Q: What does PBEsol ΔSCF on r2SCAN+rVV10 geometries give for a Cl atom (in Cl3Ti; bonded to Ti; one of 3 alike) of the adsorbed product of the step O-H* + TiCl4 → O-TiCl3* + HCl on amorphous Al2O3 surface with OH at an areal density of 7.2 nm⁻² (coverage 0.90 × 10¹⁴ cm⁻²) (remark: its lab check passed, but had no case like this; one small patch, and a learned potential made the glass; the surface is metastable, as it has a lower form; the product may have lower forms)?
A: The BE(Cl 2p3/2) relative to E_vac of the surface prior to adsorption (single-line experimental calibration) is 204.11 eV.

Task: estimate the HSE result for V_O + Cl near the interface of a-HfO2 on a-SiO2 (5.5 angstroms inside the HfO2 (amorphous) from interface 1) (remark: one site in one model).
Answer: net spin polarization N↑ − N↓ in charge state 0 1 Bohr magnetons, shortest bond distance from the Cl atom, to a neighbouring Hf, charge state 0 2.506 Å, Q(Cl) from IAO analysis, charge state 0 -0.17 e and largest local magnetic moment by Hirshfeld analysis, on Hf, charge state 0 0.35 Bohr magnetons

Q: What does RPBE//rev-vdW-DF2 give for chd* → cyclo[CH2CHCHCHCHCH]* + H* on Ru(0001) with 7.9 CO nm⁻² preadsorbed (1.02 nm² cell, chd: 1,3-cyclohexadiene) (remark: the reactant is unbound in this method, so this means little)?
A: The activation energy from the adsorbed reactant is 0.08 eV.

Q: What does r²SCAN give for vacancy-mediated Rh diffusion in AlOs [Pm-3m] (substitutional on the Os site, paired with V_Os)?
A: The Q_Bader(Rh), lowest-energy state is -1.91 e, the m_Rh, lowest-energy state is 0 Bohr magnetons, the relaxation volume in the lowest-energy state is -2.2 Å^3, the nearest rhodium-aluminum separation in the lowest-energy state is 2.59 Å and the nearest rhodium-osmium separation in the lowest-energy state is 2.99 Å.

Task: estimate the r2SCAN+rVV10 result for non-polar orthorhombic (Pbcn) ZrO2 with S on 6.25% of the anion sites (σ = 0, Zr32O60S4 supercell) (remark: not checked against measurements).
Answer: relative energy with respect to the ferroelectric Pca2_1 phase 50.7 meV per formula unit

Task: estimate the HISS result for a defect pair of Al on the Si site and the H interstitial (Al_Si–H_i) in beta-Si3N4 (total magnetization (μB): 0 for q = 0, 1 for q = -1, metastable minimum for q = 0) (remark: a lower electronic state was found; one charge is never the lowest (negative U); one vibration describes it poorly; from an extrapolated curve; such values missed their lab check).
Answer: Huang–Rhys factor on the q = -1 potential energy surface, starting from the q = 0 structure 41

Task: estimate the LAK on r2SCAN geometries result for an In atom (bonded to 5 O; 3.71 Å from the defect) at an O vacancy (charge +2; the missing O was bonded to 3 In; nearest metals In at 2.3 Å, In at 2.4 Å, In at 2.5 Å, Zn at 3.2 Å and In at 3.4 Å) in a-InGaZnO (In:Ga:Zn = 2:1:2) (remark: such values missed their lab check, which had only other elements; a learned potential made the glass; includes a lasting rearrangement of the glass).
Answer: C_Q(¹¹⁵In) -150 MHz

Task: estimate the dielectric-dependent r2SCAN hybrid on r2SCAN geometries result for indium on the silicon sublattice at the Si core of a vacancy-type Frank partial in SiC [P63mc] (4H, 1/4[0001] Burgers vector, ⟨11-20⟩ line, (0001) fault, lowest core configuration found, one defect per 12.3 Å of dislocation line) (remark: the same calculation in r2SCAN missed its lab check in Si; the clean core has a lower form, which was corrected for).
Answer: binding energy to the dislocation (positive = attractive) for a mid-gap Fermi level, charge state 0 at the core and -1 in the bulk 2.12 eV

Task: estimate the LC-ωPBE-D3(BJ)/SMD//B3LYP-D4 with no outer waters result for the aqueous conversion of [MoO(C3H2O4)(H2O)3] (distorted octahedral, singlet, ligand bound by 2 carboxyl O) to [MoO(C3H2O4)(H2O)2] (square pyramidal, singlet, ligand bound by 2 carboxyl O) (balanced by liquid water; ligand, in any protonation state: malonate) (remark: not checked against measurements).
Answer: Gibbs energy change under standard-state conditions at 25 °C 3.7 kJ mol⁻¹

Q: What does HSE give for Pb on the Zn site (Pb_Zn) in sphalerite (ZnS) (lowest formation energy configuration for each q) (remark: not checked against measurements)?
A: The relaxation volume ΔV_rel of the +1 charge state, Fermi energy at the valence band edge is 22.1 Å^3, the ΔV_rel (q = +1, EF = EC) is 32.2 Å^3, the dΔE_f/dε for (001) in-plane biaxial strain (positive in tension), q = +1, εF = 0 at the VBM is -85 meV/% and the slope of defect formation energy vs. tensile strain, uniaxial stress along [110], charge +1, Fermi level at the valence band edge is -43 meV/%.

Q: What does TASK give for Mg on the Ga sublattice near the interface of an Al0.25Ga0.75N film pseudomorphic to GaN(0001) (4.0 Å into the Al0.25Ga0.75N from interface 1, the Ga face, (0001), of GaN against Al0.25Ga0.75N) (remark: one site in one model; shallow levels aren't counted)?
A: The sole stable charge state within the GaN band gap is -1 e.

Q: What does r2SCAN ΔSCF on r2SCAN+rVV10 geometries give for a B atom (in BCl2; bonded to 2 Cl, and to 2 O of the surface) of the adsorbed product of the step O-H* + BCl3 → O-BCl2* + HCl on monoclinic ZrO2(-111) hydroxylated to 4.5 bridged OH groups/nm² (coverage 0.75 × 10¹⁴ cm⁻²) (remark: its lab check passed, but had no case like this; the product may have lower forms)?
A: The BE(B 1s) relative to E_vac of the surface prior to adsorption (single-line experimental calibration) is 196.91 eV.

Q: What does r2SCAN+rVV10 give for the band of the antisymmetric Si-N stretch of N bonded to two C and Si (mixed with the symmetric N-C stretch of CH3 bonded to N; one mode per cell) at the reacting site after the step O-SiMe3* + SiH(NMe2)3 → O-SiH(NMe2)2* + SiMe3(NMe2) (earlier: SiMe3(NMe2) binds at O-H and loses NMe2 as HNMe2) on low-cristobalite SiO2(101) (single-silanol coverage: 4.9 nm⁻²) (supercell cross-section 1.6 nm²) (remark: not checked against measurements; the product may have lower forms; less sure, as it couples to atoms that were held)?
A: The IIR per cell (E ⊥ surface) is 9.2 km/mol.

Q: What does ωB97X-D3(BJ) give for the gas-phase protolysis Al(CH3)3 + CH3SH → Al(CH3S)(CH3)2 + CH4?
A: The r(Al–S) for the bond formed in the first product is 2.18 Å, the Mayer bond index for the Al-S bond formed in the first product is 1.20, the q_Hirshfeld(Al) in product 1 is 0.52 e, the r(H–C) for the bond formed in the second product is 1.10 Å and the MBO of the newly formed H–C bond in product 2 is 1.00.

Q: What does HSE06 ΔSCF give for an O atom (bonded to 2 Si at 1.65 to 1.67 Å with an angle of 143°; 2.4 Å from the defect's centre; 0.4 Å into the Si from the interface) at interstitial H (charge 0; spin moment 1 μB; at the interface) in a stack of Si4O5N2 on (001)-oriented Si (remark: atoms' shifts narrowly missed their lab check; one small model of the interface; the mean of any spin-split line; atoms move off their sites)?
A: The XPS binding-energy shift of O 1s from the same atom's defect-free value is 0.34 eV.

Q: What does PBEsol on HSE06 geometries give for Tc on the Ge site (Tc_Ge) in argutite (GeO2) (charge 0, spin 3/2, about D2h symmetry, nucleus: Ge with 6 O at 1.88 to 1.90 Å, 3.45 Å from the atom with the most spin, mean of 4 alike) (remark: the isotropic part lacks core polarization)?
A: The isotropic ⁷³Ge hyperfine constant is -2.89 MHz and the ⁷³Ge anisotropic hf coupling A_aniso (A∥ = A_iso + 2A_aniso) is -0.14 MHz.

Q: What does r2SCAN ΔSCF give for a Zn atom (neighbours O at 1.97, 2.03, 2.04, 2.12 and 2.48 Å; nearest metal Ga at 2.87 Å) in amorphous Ga-Zn-O with Ga:Zn = 1:1 (melt-quench model no. 7, without defects) (remark: not checked against measurements; a learned potential made the glass)?
A: The Zn 2p core-level shift (CLS) from the mean Zn binding energy in the pristine film is 0.28 eV.

Q: What does transition-state theory with Eckart tunneling on CCSD(T)//ωB97X-D3(BJ) give for the protonolysis reaction SiCl4(g) + CH3CH2OH(g) → SiCl3OCH2CH3(g) + HCl(g) (remark: the same calculation in ωB97M-V missed its lab check on rates; part of the path wasn't followed, so the barrier may be higher)?
A: The log10 of the bimolecular rate constant in cm³/(molecule·s) at 100 °C (high-pressure limit) is -24.2, the log10 of the bimolecular rate constant in cm³/(molecule·s) at 200 °C (high-pressure limit) is -22.2, the log10 of the bimolecular rate constant in cm³/(molecule·s) at 300 °C (high-pressure limit) is -20.8 and the log10 of the bimolecular rate constant in cm³/(molecule·s) at 400 °C (high-pressure limit) is -19.9.

Q: What does harmonic transition-state theory on RPBE//rev-vdW-DF2 give for the reaction Rh(CH2CHCHCH2)(Cp)* → Rh(cyclo[CCHCHCHCH])(CH2CHCHCH2)* + H* on Rh(211) (remark: an adsorbate's ring lies on the surface, and has nearly left its metal)?
A: The log10 kb (s⁻¹ per site, unit coverages) at 300 °C is -1.1.

Task: estimate the TASK on r2SCAN geometries result for Zn2SnO4 (P4122) with Si on 25% of the Sn sites (3.1×10²¹ cm⁻³) (periodic array of neutral dopants, at the undoped r2SCAN lattice, no spin-orbit coupling) (remark: not checked against measurements).
Answer: shift caused by doping in the lowest of the levels split from the top of the valence band -0.028 eV, spectral weight of the lowest VBM-derived level 27 %, change in energy with doping of the next-to-lowest level arising from valence band edge splitting 0.071 eV, spectral weight carried by the second-lowest component of the split valence band maximum 45 %, doping-induced shift of the third-lowest level into which the valence band edge splits 0.262 eV and percentage spectral weight of the third-lowest split VBM level 20 %

Q: What does binary-encounter-Bethe (BEB) theory on G0W0 levels//ωB97X-D3(BJ) give for gaseous PO2F (name: fluorodioxophosphorus) (remark: not checked against measurements)?
A: The ionization rate constant Kiz for Maxwellian electrons at Te = 2 eV is 2.7e-17 m³/s, the ionization rate constant Kiz for Maxwellian electrons at Te = 3 eV is 4e-16 m³/s, the ionization rate constant Kiz for Maxwellian electrons at Te = 5 eV is 4e-15 m³/s and the ionization rate constant Kiz for Maxwellian electrons at Te = 10 eV is 3e-14 m³/s.

Task: estimate the ωB97X-D3(BJ) result for the transition state of the gas-phase oxidative addition Rh(EtCp) + H2S → RhH(EtCp)(SH) (triplet PES, step 2/2).
Answer: absolute value of the imaginary frequency 515 cm^-1, overall charge on the first reactant's atoms by Hirshfeld (stockholder) partitioning 0.09 e and net spin population on the first reactant fragment 1.71

Q: What does GGA-PBEsol give for the band of the antisymmetric Si-Cl stretch of Cl bonded to Hf and Si (one mode per cell) at the reacting site after the step O-H* + Si(nPr)Cl3 → O-Si(nPr)Cl2* + HCl on hydroxyl-terminated monoclinic HfO2(-111) with 2.3 terminal and 2.3 bridged OH per nm² (supercell cross-section 1.3 nm²) (remark: not checked against measurements; the product may have lower forms; rough, from few k-points)?
A: The infrared intensity per cell, sum of the two in-plane polarizations is 29 km/mol.

Q: What does r²SCAN give for an In atom (bonded to 5 O; to 6 O without the defect; 2.56 Å from the defect) at an O vacancy (charge +2; the missing O was bonded to 2 In and 1 Zn; nearest metals Zn at 2.2 Å, In at 2.6 Å, In at 2.6 Å, Zn at 2.9 Å and In at 3.1 Å) in a-InGaZnO (In:Ga:Zn = 3:1:2) (remark: not checked against measurements; a learned potential made the glass; without the cell's charged background, about 0.2 eV higher per unit of positive charge; with the core hole its sign may differ)?
A: The initial-state In 1s core-level binding energy shift relative to the In average in the defect-free film is 0.00 eV and the change in the atom's initial-state In 1s binding energy on introducing the defect is 0.48 eV.